First-principles data

SiO<sub>2</sub>(101) (α-cristobalite, 4.9 single silanols/nm²), band of the O-H stretch of weakly hydrogen-bonded OH bonded to Si (the higher in wavenumber of 2 such; 2 modes per cell) at the reacting site before the step O-HfCl3* + glycol → O-HfCl2(OCH2CH2OH)* + HCl (earlier: HfCl4 binds at O-H and loses Cl as HCl), cell area 1.6 nm² by rev-vdW-DF2 (remark: not checked against measurements) -> I<sub>IR</sub> per cell (E ⊥ surface) 77 km/mol